When rhombohedral LiNO3 (R-3c) (ε_[11-20] = +2.25%, uniaxial) is calculated with GGA-PBEsol, the energy relative to the unstrained cell is 0.953 meV/atom and the uniaxial stress, positive in tension is 1.873 GPa.

We ran HSE06@PBE on LiAgIn$_2$Te$_4$ (I$\bar{4}$, tetragonal) and found that its calculated smallest direct gap is 1.588 eV.